With HSE06, we obtain for intermetallic NiPdAu₂Sn₈ [I4/mmm] a ΔH_f of -0.17 eV per atom.
With HSE06, we obtain for Ba2AuN [R-3m] a ΔH_f of -0.51 eV per atom.
Calculations on SrNi2Al [R-3m] with PBEsol yield a ΔH_f of -0.32 eV per atom.
Calculations on Ca₆TiO₈ (calcium titanium oxide) [Fm3̄m] with PBEsol yield a ΔH_f of -3.11 eV per atom.
With r²SCAN+SOC, we obtain for Ge₃Nb₄SiZr₄ [I4mm] a ΔH_f of -0.78 eV per atom.
Calculations on AgBiSCl2 [Cmcm] with PBEsol yield a ΔH_f of -0.64 eV per atom.
Calculations on Cu₂Se₃Si [Cmc2₁] with PET-OMAD-S (machine-learned potential) yield a ΔH_f of -0.27 eV per atom.
Calculations on intermetallic Ti₃RuCd₂ [P4/mmm] with vdW-DF yield a ΔH_f of -0.23 eV per atom.